Simulation summary

We ran BEEF-vdW on rev-vdW-DF2 geometries on an ordered monolayer of the amine C18H39N (R-NH2 → RNH2*, R = octadecyl) on bare SnO<sub>2</sub>(110) in the rutile structure (remark: not checked against measurements; sensitive to the slab's thickness; a small difference, which magnifies errors) and found that its differential reaction energy per molecule from 2.33 to 3.11 molecules/nm² (negative = favorable) is -1.4 eV.
When vacancy-assisted Co migration in Ru<sub>2</sub>Al<sub>3</sub> (I4/mmm) (Al sublattice, paired with V_Al, rich limits at the elemental references or the onset of spontaneous vacancy formation, other compounds not considered) is calculated with r²SCAN (remark: this method missed its lab check; an upper bound; diffusion in real samples may be far faster), the activation energy for diffusion including vacancy formation in the ruthenium-rich limit is 2.91 eV and the activation energy for diffusion including vacancy formation in the aluminum-rich limit is 4.19 eV.